First-principles data

## ZnPo (space group F-43m), neutral Zn interstitial, 32-atom cell
DFT (r2SCAN) results
total magnetic moment per cell: 0.000 μ_B
maximum spin magnetic moment on a single atom: 0.000 μ_B

## gamma-InSe (space group R3m), Mn substituting for In (site 2 of 2), 1 in 14
r2SCAN+rVV10 results
remark: doubtful: the moment doesn't fit the electron count, so bands are partly filled on this k-mesh
total magnetic moment per cell: 4.25 μ_B
maximum spin magnetic moment on a single atom: 4.218 μ_B

## double perovskite Sc2MnNiO6, neutral O vacancy (site 2 of 3), 40 atoms/cell
DFT (PBEsol) results
remark: not the ground state; doubtful: the moment doesn't fit the electron count, so bands are partly filled on this k-mesh
total magnetic moment per cell: 19.45 μ_B
maximum spin magnetic moment on a single atom: 2.888 μ_B

## ilmenite-type ZnSnO3 (space group R-3), Co substituting for Zn, 1 in 8
PBEsol+SOC results
total magnetic moment per cell: 3.068 μ_B
maximum spin magnetic moment on a single atom: 2.610 μ_B
maximum absolute local orbital moment: 0.175 μ_B